CrNbSe4 [Pmn21] was studied in rev-vdW-DF2, where its magnetic moment per atom equals 0.41 Bohr magnetons per atom.
Within PET-OMat-S (machine-learned potential), YZrRu2Cu2 [P3m1] is found to have a second-order elastic constant C44 of 22.94 GPa.
Within RPBE, the (110) surface of Mg2AuCd [Fm-3m] (7.1 Å film) is found to have a density of states within about 0.2 eV of the Fermi energy of 0.381 states/eV per atom.
A Nb_Hf center in a sheet of hafnium nitride chloride (HfNCl) (1-in-8 replacement) was studied in DFT (LDA) (remark: doubtful), where its total spin moment ms of the cell equals 0.001 μ_B and its largest local spin magnetic moment μ_spin equals 0.000 μ_B.